{"formula": "wurtzite AlN (0001) slab model (space group P63mc, 4 cation layers, no substrate)", "case": "2×2 cell, with 3 × (OH⁻ added on the positive face and H⁺ added on the negative face) per 33 Å² cell", "xc": "r²SCAN+rVV10", "remark": "not checked against measurements; sensitive to the arrangement of H; the k-mesh can miss a band edge", "IP of the P+ surface [eV]": 4.84, "ionization potential of the negatively polarized surface [eV]": 3.61, "depth of the conduction band minimum below the vacuum level of the positive polar face [eV]": 2.04, "χ (P⁻ surface) [eV]": 0.80, "theoretical band-gap energy (counting any surface states) [eV]": 2.8}